Simulation summary

TiTe (P63/mmc) by DFT-r2SCAN => position of the reflectivity dip 390 nm, R at the reflectance dip 28 %
orthorhombic OsF<sub>6</sub> by DFT-HSE06 => calculated E<sub>g</sub> (direct) 1.66 eV
hexagonal Ca<sub>3</sub>Ga<sub>4</sub>Ge<sub>2</sub> (P-62m, hexagonal) by DFT-r2SCAN => density of electronic states at ε<sub>F</sub> 0.36 per eV per atom
rhombohedral Pb<sub>2</sub>EuI<sub>6</sub> (R-3m, rhombohedral) by r2SCAN+rVV10 => shear modulus μ 6.9 GPa, elastic modulus 17.7 GPa, Poisson's coefficient ν 0.29, mass density 5.73 g/cm^3, bulk modulus of elasticity 13.6 GPa, universal anisotropy factor A<sub>U</sub> 0.65